Calculated properties

crystal & system & theory & remark & core-level Zn 2p3/2 binding energy (from the vacuum level of the adsorbate-free surface, calibrated to one measured line) [eV] \\
\hline
wurtzite (B4) ZnO with a bare (10-10) surface & surface Zn atom (bonded to 3 O, and to C of the adsorbate; 0.3 Å above the adsorbate-free surface's top heavy atom) beside the adsorbed product of the step AlMe2(OiPr) → AlMe(OiPr)* + Me*, surface concentration Γ = 0.75 nm⁻² & PBEsol ΔSCF on r²SCAN+rVV10 geometries & its lab check passed, but had no case like this; its calibration, in a metal, may not carry over; the product may have lower forms & 1025.99 \\